First-principles data

CuNbNiRu in Pmmm, #47 by DFT-PBEsol → density of states within about 0.2 eV of the Fermi level 0.292 states/eV per atom, mean Fermi velocity 3.596 10⁵ m/s, shear modulus (Hill average) 105.1 GPa, Young's modulus (Hill average) 274.5 GPa, Drude plasma energy (mean over directions) 3.110 eV, resistivity times mean free path, ρλ (mean over directions) 26.93 10⁻¹⁶ Ω m²
IrLiSiZr in F$\bar{4}$3m, #216 by DD-PBE0 → calculated band gap 1.76 eV
S$_5$SeSn$_6$ in P$\bar{3}$m1, #164 by MACE-MPA-0 (machine-learned potential) (remark: without LO-TO splitting) → top optical phonon 232 cm-1
TiNbAl4 in F-43m by DFT-PBEsol → bulk modulus 133 GPa